Crystal	Case	Functional	Result
intermediate in the aqueous cleavage of the Zn-O bond of Zn(OH)(H2O)2-OZn(OH)(H2O)2 (a cluster model of an oxide of In, Ga, Zn or Sn, such as IGZO or ITO) by HF2⁻	3 further explicit waters, etchant at 1 mol/L, a path on which the metal first binds the new group; at this point: with the bond whole and a new group other than water on the metal	B3LYP-D4/C-PCM	d(Zn–O) for the bond to the leaving group 1.978 Å; new-bond length d(Zn–F) 1.951 Å; ∠(new ligand–central atom–leaving group) 105 deg
first transition state in the aqueous cleavage of the Zn-O bond of Zn(OH)(H2O)2-OZn(OH)(H2O)2 (a cluster model of an oxide of In, Ga, Zn or Sn, such as IGZO or ITO) by NH3	3 further explicit waters, etchant at 1 mol/L, a path on which the metal first binds the new group; at this point: Zn-N forms	B3LYP-D4/C-PCM	d(Zn–O) for the bond to the leaving group 1.982 Å; magnitude of the unstable-mode frequency 194 cm^-1; zinc–nitrogen separation along the forming bond 2.734 Å; attack angle relative to the bond to the leaving group 91 deg